## reaction AlH2(Me-amd)* → AlH(Me-amd)* + H* on Al/Cu-terminated θ-CuAl2(101), Me-amd: N,N'-dimethylacetamidinate
r2SCAN+rVV10//rev-vdW-DF2 results
remark: this method puts whole depositions too far uphill
reaction energy (each species adsorbed separately): -0.33 eV

## amorphous In-Ga-Zn oxide (In:Ga:Zn = 4:1:1), In atom (bonded to 6 O; 3.80 Å from the defect) at an O vacancy (charge 0; the missing O was bonded to 2 In, 1 Ga and 1 Zn; nearest metals Zn at 1.7 Å, Ga at 1.7 Å, In at 2.4 Å, In at 2.4 Å and Ga at 3.3 Å)
HSE06 on r2SCAN geometries results
remark: such values missed their lab check, which had only other elements; a learned potential made the glass
quadrupole coupling C_Q of ¹¹⁵In: -190 MHz

## MgZnO2 (Pmc21) with In on 3.12% of the Zn sites (6.6×10²⁰ cm⁻³), ordered alloy, periodic array of neutral dopants, at the undoped r2SCAN lattice, no spin-orbit coupling
r²SCAN results
remark: the same calculation in HSE06 missed its lab check
rise of the absorption edge (undoped host with as many electrons in rigid bands): 0.760 eV
optical effective mass (undoped host with as many electrons in rigid bands): 0.439 m_e
unscreened plasma energy (undoped host with as many electrons in rigid bands): 1.44 eV

## surface reaction SiH3SiH2(a) → SiH3(a) + SiH2(a) on Si-terminated Mo3Si(110) with O preadsorbed at 5.9 atoms nm⁻², surface cell area 1.35 nm²
r2SCAN+rVV10//rev-vdW-DF2 results
remark: the same calculation in rev-vdW-DF2 missed its lab check on clean surfaces' barriers; the layer rearranges into a higher form than its reference, and a lower one may exist
reverse activation barrier from the separately adsorbed products: 0.81 eV
energy of the transition state less that on the clean surface, both relative to the gas: 0.13 eV

## cubic yttrium sesquioxide, H_i–N_O, charge -1, spin 1/2, about C1 symmetry, nucleus: H with 1 N at 1.03 Å and 3 Y at 2.37 to 2.53 Å, part of the defect, 2.53 Å from the atom with the most spin
HSE06 results
remark: this charge is never the stable one
principal ¹H hyperfine value (smallest in size): -0.85 MHz
principal ¹H hyperfine value (middle in size): 1.42 MHz
principal ¹H hyperfine value (largest in size): -1.74 MHz

## HfO2 on Al2O3 (both amorphous), O atom (bonded to 3 Al at 1.74 to 1.88 Å; 2.5 Å from the defect's centre; 2.0 Å into the amorphous Al2O3 from the interface) at an O vacancy (charge +2; 0.1 Å into the amorphous Al2O3 from the interface) in a stack
HSE06 ΔSCF results
remark: atoms' shifts narrowly missed their lab check; one small model of the interface; includes a wider rearrangement of the stack; atoms move off their sites; a lower structure may be missing
core-level O 1s binding-energy shift (relative to the same atom without the defect): 0.46 eV

## elemental silicon, Ni_i–Zn_Si, charge -1, spin 1/2, about Cs symmetry, nucleus: Ni with 5 Si at 2.30 to 2.34 Å and 1 Zn at 2.38 Å, part of the defect and with the most spin
r2SCAN on HSE06 geometries results
remark: not checked against measurements
quadrupole coupling eQVzz/h of ⁶¹Ni: 1.44 MHz

## amorphous Na2Si2O5, one H2O molecule, at one cell's bottleneck, in a ring of 4 Na, 2 Si and 6 O atoms, centred 0.4 Å from the nearest atom of the undisturbed glass, closest contact H to O 1.60 Å
PBE0-D3(BJ) on r2SCAN+rVV10 geometries results
remark: not checked against measurements; a learned potential made the glass; bonds of the glass change; for the intact gas, which may also react with the glass; a lower path may be missing
barrier to permeation (highest point of the easiest path through the glass, relative to the free gas): 0.27 eV
barrier to diffusion (highest point of the easiest path through the glass, relative to the lowest site): 1.41 eV

## hydroxyl-terminated beta-Ga2O3 (010) surface carrying 5.8 OH/nm² at terminal sites and 5.8 OH/nm² at bridging sites, C atom (in C4H10Ga; bonded to 3 H and C; C-C 1.54 Å) of the adsorbed product of the step O-H* + GaEt3 → O-GaEt2* + C2H6, adsorbed at a surface density of 0.73 × 10¹⁴ per cm²
PBEsol ΔSCF on r2SCAN+rVV10 geometries results
remark: not checked against measurements; the product may have lower forms
core-level C 1s binding-energy shift (relative to C bonded to 3 H and C in gaseous GaEt3): -0.86 eV

## clean (110) surface of InP, etch step SOCl2(g) → 2 Cl (each on 1 In) + SO (on 1 In and 1 P) (SOCl2 breaking its S-Cl bond), 1.47 nm² surface cell
transition-state theory on HSE06-D3(BJ)//r2SCAN+rVV10 results
remark: not checked against measurements; a lower path may exist
log10 of the rate of crossing the barrier in s⁻¹ (from the gas at 1 Torr, per free site, 600 °C): 3.9
log10 of the rate constant of crossing the barrier in s⁻¹ (from the adsorbed state, 25 °C): 9.4
log10 of the rate constant of crossing the barrier in s⁻¹ (from the adsorbed state, 250 °C): 10.8
log10 of the rate constant of crossing the barrier in s⁻¹ (from the adsorbed state, 600 °C): 11.5

## 4H-carborundum, O_i–Al_Si, 4H polytype, charge state 0, point group Cs
HSE06 at r2SCAN's lattice results
bond length O-C (at the defect): 1.364 Å

## bare Si0.5Ge0.5(100), with buckled dimers (p(2×2)), Si atom (in Cl3Si; bonded to 3 Cl, and to Ge of the surface) of reacted SiCl4 (split into Cl3Si (on Ge) and Cl (on Si)), coverage 0.82 per nm²
PBEsol ΔSCF on r2SCAN+rVV10 geometries results
remark: not checked against measurements; one random arrangement of the alloy; other products may be lower
core-level Si 2p3/2 binding-energy shift (relative to Si bonded to 4 Cl in gaseous SiCl4): -2.91 eV

## monoclinic HfO2(001)/amorphous SiO2 stack, Hf atom (bonded to 6 O at 2.00 to 2.25 Å; 2.3 Å from the defect's centre; 4.0 Å into the monoclinic HfO2 from the interface) at an O vacancy (charge +2; 5.9 Å into the monoclinic HfO2 from the interface) in a stack
HSE06 ΔSCF results
remark: atoms' shifts narrowly missed their lab check; one small model of the interface; the frozen core made Hf's shifts 21% too large in test molecules
core-level Hf 4f binding-energy shift (relative to the same atom without the defect): 0.57 eV

## hydroxylated monoclinic HfO2(-111), with 2.3 terminal OH and 2.3 bridging OH per nm², surface O atom (bonded to 3 Hf, and to Al of the adsorbate; 1.4 Å below the adsorbate-free surface's top heavy atom) beside intact adsorbed AlHMe2, coverage 0.76 per nm²
r2SCAN on r2SCAN+rVV10 geometries results
remark: a bond of the surface opens
Bader charge of O (ground state): -1.44 e
Bader charge of O (with the core hole, counting its charge): -0.88 e

## fluorinated MgO(111) holding 13.1 bridging F and 6.6 adsorbed HF, both per nm², 0.92 nm² surface cell
r2SCAN+rVV10 results
remark: a rebuilt layer, which a real surface needn't reach
mean Bader charge (added H bonded to 1 O): 0.63 e
mean H-O bond length (added H bonded to 1 O): 0.972 Å

## the reaction NH2N* → NH2* + N* on Pt(111)
optB88-vdW//rev-vdW-DF2 results
remark: not checked against measurements
reaction energy (each species adsorbed separately): -0.50 eV

## (Zn, Zr)-codoped w-AlN with Zn on 8.33% and Zr on 8.33% of cation sites, (0001) film, εxx = εyy = -3%, single SQS cell (Al40Zn4Zr4N48), lowest unconstrained switching pathway found, 48 f.u. switched
LDA results
remark: not checked against measurements
switching barrier: 100.2 meV per formula unit

## a-In-Zn-O (cation ratio In:Zn = 1:3), Zn atom (bonded to 4 O at 1.88 to 2.13 Å), pristine, quenched model 5
LAK on r2SCAN geometries results
remark: such values missed their lab check; a learned potential made the glass
quadrupole coupling C_Q of ⁶⁷Zn: 26.0 MHz

## aluminium nitride, Fe_Al, charge +1, spin 2, about C3v symmetry, nucleus: Al with 4 N at 1.89 to 1.90 Å, 4.36 Å from the atom with the most spin, mean of 3 alike
HSE06 results
quadrupole coupling eQVzz/h of ²⁷Al: 2.00 MHz
field-gradient asymmetry η: 0.27
net spin on the atom (in its Voronoi cell): 0.000 electrons

## polar orthorhombic (Pca21) HfO2 with Y on 12.5% of the cation sites and compensating vacancies on 3.12% of the O sites, (111) film at +2% biaxial strain, one quasi-random Hf28Y4O62 cell, uniform polarization reversal through the tetragonal structure
PBEsol results
remark: the same calculation in r2SCAN+rVV10 missed its lab check; real films switch at far lower fields
intrinsic coercive field from the path's steepest slope (forward): 4.7 MV/cm
intrinsic coercive field from the path's steepest slope (backward): 2.3 MV/cm

## CuAu-I ordered GaInAs2, Ni_Ga, chemically ordered alloy, most stable configuration at every charge state
HSE06 results
remark: not checked against measurements
change in formation energy at a hydrostatic volume change of -1.5% (charge -1, Fermi level at the valence band top): -31 meV
change in formation energy at a hydrostatic volume change of +1.5% (charge -1, Fermi level at the valence band top): 28 meV
change in formation energy at -2% biaxial strain in the (001) plane (charge -1, Fermi level at the valence band top): -60 meV
change in formation energy at +2% biaxial strain in the (001) plane (charge -1, Fermi level at the valence band top): 5 meV
change in formation energy at -1% strain under uniaxial stress along [100] of the tetragonal cell in the most favourable orientation (charge -1, Fermi level at the valence band top): -73 meV
change in formation energy at +1% strain under uniaxial stress along [100] of the tetragonal cell in the most favourable orientation (charge -1, Fermi level at the valence band top): -44 meV

## the aqueous cleavage of the Si-Si bond of SiH2(SiH3)-SiH3 (a cluster model of silicon) by OH⁻, no further explicit waters, etchant at 1 mol/L, associative path
r2SCAN-D4/SMD//B3LYP-D4 results
remark: this method missed its lab check; the change with temperature is unreliable; with so few waters the barrier may be far off
log10 of the Eyring rate per bond in s⁻¹ (80 °C, 1 mol/L of etchant): 8.2

## substitutional Hf at the Si site 3.8 Å below the Co/Si-terminated CoSi2(110) surface
RPBE on rescaled rev-vdW-DF2 geometries results
remark: the same calculation in rev-vdW-DF2 missed its lab check on pure metals
substitution energy (Hf taken from solid Hf, Si returned to solid Si): 0.33 eV

## titanium(III) nitride (space group Fm-3m), ordered alloy with silicon at a site fraction x = 1/8 on the nitrogen sublattice, neutral Ti8N7Si cell of symmetry Fm-3m, in tension along [100], other stresses relaxed
PBEsol results
true tensile stress (at 15% tensile strain): 31.0 GPa
true tensile stress (at 17.5% tensile strain): 30.9 GPa
true tensile stress (at 20% tensile strain): 30.1 GPa

## amorphous indium gallium zinc oxide with an atomic ratio of In:Ga:Zn = 1:4:1, Ga atom (bonded to 4 O; 2.64 Å from the defect) at an O vacancy holding two H (charge +2; as one H on metal and a hydroxyl; the missing O was bonded to 2 Ga and 1 Zn; nearest metals Ga at 1.9 Å, Ga at 2.2 Å, Zn at 2.6 Å, Ga at 3.0 Å and Ga at 3.6 Å)
r²SCAN results
remark: not checked against measurements; a learned potential made the glass; without the cell's charged background, about 0.2 eV higher per unit of positive charge; with the core hole its sign may differ
initial-state Ga 1s binding-energy shift (relative to its element's mean in the defect-free film): -0.13 eV
initial-state Ga 1s binding-energy shift (relative to the same atom without the defect): 0.20 eV

## a-In-Ga-O (cation ratio In:Ga = 1:5), Ga atom (bonded to 5 O; 2.82 Å from the defect) at interstitial H (charge -1; as a hydroxyl; nearest metals Ga at 2.2 Å, In at 2.6 Å, Ga at 2.8 Å, Ga at 2.8 Å and Ga at 3.1 Å)
LAK on r2SCAN geometries results
remark: such values missed their lab check; a learned potential made the glass; metals trap two of the electrons, and in HSE06 such forms are almost never as stable as charge +1; includes a lasting rearrangement of the glass
quadrupole coupling C_Q of ⁷¹Ga: 30.7 MHz

## clean α-Al2O3(0001), reaction Al* + SnCl4(g) → [1 Sn in Al's place, with 1 Cl adsorbed]* + AlCl3(g) at a top Al atom (originally bonded to 3 O), 1.37 nm² surface cell
ωB97M-V//r2SCAN+rVV10 results
remark: not checked against measurements
reaction energy of the conversion: 0.58 eV

## MoC (space group P-6m2), Ge migration by the vacancy mechanism, on C's site, paired with a vacancy of C
RPBE on r2SCAN geometries results
remark: not checked against measurements
solute-vacancy binding energy (positive if they attract): 0.20 eV

## Ir thermal ALD on Ir(100) with Ir(CH2CHCH2)(CO)3 as the precursor and O3 as the co-reactant, doses: 10 Pa for 2 s then 100 Pa for 10 s, with 5 s purges
a mean-field microkinetic model on rev-vdW-DF2 (worse than guessing on published processes) results
remark: this model missed its lab check; the precursor already loosens a ligand as it lands; the model has no sink for the precursor's carbon, so any that stays limits growth; no growth of Ir, with solid C favoured; that may be false, as this functional puts deposition too far uphill
net Ir growth per cycle (100 °C): 0.00 atoms/nm²

## gaseous IrO(hfac)(CO), hfac: hexafluoroacetylacetonate
ωB97M-V//ωB97X-D3(BJ) results
ground-state spin multiplicity: 3

## added fluorine atom in amorphous Ta2N, one simulated sample, most stable site, local environment of Ta at 2.07, 2.09 and 2.51 Å, neglecting zero-point motion
PBEsol on rescaled r2SCAN geometries results
remark: not checked against measurements; a site's energy may be too low, if the glass itself settled; a most stable site has a host atom moved to another place, and a lower one may have been missed; a learned potential made the glass
solution energy at the most stable site (per atom, from F2 gas): -3.28 eV

## dissociation of adsorbed Co(CH2CHCH2)(CO)3 into adsorbed Co(CH2CHCH2)(CO)2 and CO on the Co/Si-terminated CoSi(100) surface bearing 2.6 CH2CHCH2 per nm², surface cell area 1.56 nm²
r2SCAN+rVV10//rev-vdW-DF2 results
remark: the same calculation in rev-vdW-DF2 missed its lab check on clean surfaces' barriers; the barrier may be too high, as the path starts above the reactants' lowest state; the slab's lower magnetic state isn't used
activation barrier from the adsorbed reactant: 1.04 eV